Computed values

CdSbO2Cl (space group P21/m), (110) surface, 6.6 Å film by r²SCAN+rVV10 => ionization energy 6.66 eV
211 MAX phase Ti2AlC, gold atom occupying a titanium lattice site (Au(Ti)), 1 in 16 by DFT-LDA (remark: doubtful: it includes the strain energy of another functional's geometry) => substitution energy 3.32 eV
Ag2 As1 S4 Zn1 (space group No. 82), neutral silver-site vacancy (V(Ag)) (site 1 of 2), 32-atom cell by r²SCAN+D3(BJ)-ATM => density of states within about 0.4 eV of the Fermi level 0.308 states/eV per atom
Ca1 Se8 Y6 (space group No. 225), sulfur atom occupying a selenium lattice site (S(Se)) (5-fold site), 12.5% S by r2SCAN meta-GGA => density of states within about 0.4 eV of the Fermi level 0.256 states/eV per atom
Zr4N4BrClI2 (space group Fmm2) by DFT-LDA (remark: doubtful: it includes the strain energy of another functional's geometry) => formation energy -2.19 eV/atom
CaPb2Te3 (space group P-3m1), (11-20) surface, 11.3 Å film by DFT-LDA => ionization energy 4.77 eV
InGa3Se4 (space group Cm), sheet, 2 layers by SCAN+rVV10 => calculated band gap 1.67 eV
Pt4 Ta3 V1 (space group No. 42) by r2SCAN meta-GGA => mean distance from Ta to its 12 nearest neighbours 2.822 Å
ordered ReS1.5Te0.5 (space group No. 2), iodine atom occupying a sulfur lattice site (I(S)) (site 2 of 3), 1 in 18 by rVV10 => net spin moment of the cell 1 μB, largest spin moment on one atom 0.411 μB
Bi1 Gd6 O12 (space group No. 148), neutral oxygen self-interstitial (O(i)), 38-atom cell by r2SCAN meta-GGA => density of states within about 0.4 eV of the Fermi level 0.212 states/eV per atom, spin polarisation near the Fermi level 93.36 %, net spin moment of the cell 82 μB, largest spin moment on one atom 6.901 μB
B19 TiPt (space group No. 51) by HSE06 hybrid DFT => density of states within about 0.4 eV of the Fermi level 0.591 states/eV per atom
H1 Lu1 O1 Se1 (space group No. 11), (010)-oriented surface, 7.8 Å film by DFT (PBEsol) => ionization energy 5.05 eV